Ga dangling bond (backed by three N) with Mg in place of the Ga near the interface of Al2SiO5 on GaN(0001), depth 0.8 Å in the GaN, Ga-polar (0001) face against Al2SiO5, interface 1 | DFT-HSE06 (remark: one site in one model; a hybrid's energy for a metal is a doubtful reference; not checked against measurements) | passivation reaction energy (negative if exothermic) exchanging atoms with hcp Mg and α-Ga (Fermi level at mid-gap of GaN): -0.75 eV